First-principles data

We ran r²SCAN+D4 on a neutral Li vacancy in CsLiMgS2 (space group I-4m2, No. 119) (25-atom cell) and found that its calculated largest gap near EF is 3.760 eV and its calculated energy gap between occupied and unoccupied states is 0.000 eV.

When the CaInO2Cl (100) surface (space group C2/m, No. 12) (10.8 Å film) is calculated with PBEsol, the γ_surf is 0.76 J/m^2.

We ran r²SCAN+rVV10 on the orthorhombic yttrium nickelate (100) surface (5.5 Å film) and found that its maximum local spin moment is 0.825 Bohr magnetons.

When As on the Te site (site 1 of 2) in ordered Y2Si0.5Ge0.5Te (space group P2/m, No. 10) (1 in 8) is calculated with HSE06, the substitution energy is 0.85 eV.